Computed values

Formula, Symmetry, System, Theory, Remark, Result, lab value
trigonal NbSbTe₂, "P3̄m1, No. 164", -, r²SCAN+rVV10, the magnetic order is undecided, magnetization M 0.00 μ_B/atom, -
Tl2Hg3Ge2Te8, C2, -, r²SCAN+rVV10, -, ρ 7.08 g/cm^3; energy above the convex hull of competing phases 33 meV atom⁻¹; cohesive energy 2.49 eV atom⁻¹, -
CuTaS2, P63mc, -, r²SCAN+rVV10, -, magnetization M 0.00 μ_B/atom, -
monoclinic MnFeF₄, "P2/m, No. 10", -, r²SCAN+U, -, largest atomic magnetic moment 4.22 μ_B; μ_0M_s 0.76 T; energy gain of the FM state over the most stable alternative spin configuration -10.8 meV per magnetic atom, -
tetragonal ZrH₂, -, -, r²SCAN, -, E_f -0.63 eV atom⁻¹, formation enthalpy = -165 kJ/mol (298 K)
trigonal CdSc₂Se₄, "P3̄m1, No. 164", non-spin-polarized, r²SCAN+rVV10, -, mean atomic volume 25.9 Å³ per atom, -
rhombohedral Li₂ErYTe₄, "R3̄m, No. 166", -, rev-vdW-DF2, -, E_f -1.32 eV atom⁻¹, -
orthorhombic CsMn₄AsS₃, "Amm2, No. 38", -, r²SCAN, -, E_f -1.02 eV atom⁻¹, -
Fe6Rh2N, I4/mmm, -, r²SCAN, -, ρ 8.43 g/cm^3; energy above the convex hull of competing phases 128 meV atom⁻¹; cohesive energy 4.89 eV atom⁻¹; DOS at the Fermi level 0.49 per eV per atom, -
orthorhombic GeSi₂O₆, "Fdd2, No. 43", -, GGA-PBE, -, magnetization M 0.00 μ_B/atom, -
orthorhombic Ag₂BiSbSe₄, "Imma, No. 74", -, HSE06, -, theoretical VBM–CBM gap 0.66 eV, -
RaMg2Cl6, P-31m, -, r²SCAN+rVV10, -, ρ 3.23 g/cm^3; cohesive energy 3.90 eV atom⁻¹, -
monoclinic FeAlTa₂O₈, "P2/m, No. 10", -, r²SCAN+U, -, ρ 7.38 g/cm^3; energy above the convex hull of competing phases 47 meV atom⁻¹, -
hexagonal ZrNiP, "P6₃/mmc, No. 194", -, r²SCAN, -, shear modulus 103 GPa; Young's modulus (Y) 261 GPa, -
cubic Na₂LiFeF₆, "Fm3̄m, No. 225", -, r²SCAN+U, -, largest atomic magnetic moment 4.07 μ_B; μ_0M_s 0.00 T; energy gain of the FM state over the most stable alternative spin configuration -2 meV per magnetic atom, -
Sr2PN3, Cm, -, HSE06, -, theoretical VBM–CBM gap 3.37 eV, -
TaMoOsP2, P63mc, -, GGA-PBE, -, E_f -0.50 eV atom⁻¹, -
tetragonal Rb₂FeBr₅, "I4mm, No. 107", -, r²SCAN+rVV10, -, mean atomic volume 34.8 Å³ per atom, -
tetragonal MgMn₂Ni₂Ge₂, "P4̄m2, No. 115", -, r²SCAN, -, largest atomic magnetic moment 3.67 μ_B; μ_0M_s 0.94 T; abs(P(EF)) 74 %; energy gain of the FM state over the most stable alternative spin configuration 107 meV per magnetic atom, -
RbSrLaI6, P312, -, HSE06, -, theoretical direct gap Eg^dir 4.53 eV, -
rhombohedral NaMnCrCl₆, "R3, No. 146", -, r²SCAN, -, magnetization M 0.89 μ_B/atom, -
Ba2Zr2Fe2As4O, I4/mmm, -, r²SCAN, -, ρ 5.90 g/cm^3; energy above the convex hull of competing phases 76 meV atom⁻¹; cohesive energy 4.86 eV atom⁻¹; DOS at the Fermi level 0.30 per eV per atom, -
GeO2, I-43m, -, HSE06, -, theoretical VBM–CBM gap 5.81 eV, "GeO2 (rutile, P42/mnm): band gap = 4.68 eV"
triclinic Mn₂(SO₄)₃, "P1̄, No. 2", -, r²SCAN+U, -, mean atomic volume 12.8 Å³ per atom, -
orthorhombic CeSi₂, "Cmcm, No. 63", -, r²SCAN, -, largest atomic magnetic moment 0.67 μ_B; μ_0M_s 0.00 T; abs(P(EF)) 0.0 %; energy gain of the FM state over the most stable alternative spin configuration -19 meV per magnetic atom, -
orthorhombic BaCo₂O₃, "Imm2, No. 44", -, r²SCAN+U, -, magnetization M 0.00 μ_B/atom, -
triclinic K₇Si₃C₃₂F₂₁, "P1, No. 1", -, r²SCAN+rVV10, -, ρ 2.27 g/cm^3; energy above the convex hull of competing phases 102 meV atom⁻¹; cohesive energy 6.10 eV atom⁻¹, -
half-Heusler HfIrAs, -, -, r²SCAN, -, ρ 13.05 g/cm^3; energy above the convex hull of competing phases -50 meV atom⁻¹; cohesive energy 6.45 eV atom⁻¹; DOS at the Fermi level 0.01 per eV per atom, -
triclinic Rb₄CuSi₂O₇, "P1̄, No. 2", -, r²SCAN, -, E_f -2.25 eV atom⁻¹, -
LaGaTeO6, P312, -, r²SCANh, -, theoretical VBM–CBM gap 5.07 eV, -
monoclinic NpPt₂Ge₂, "P2₁/c, No. 14", temperature: 1200, "PET-OMat, by heating in classical dynamics", -, lowest temperature at which the thermally averaged structure changes symmetry on heating in MD with a foundation-model potential 638 K, -
tetragonal PrOs₂Si₂, "I4/mmm, No. 139", -, GGA-PBE, 4f moments left out, magnetization M 0.00 μ_B/atom, -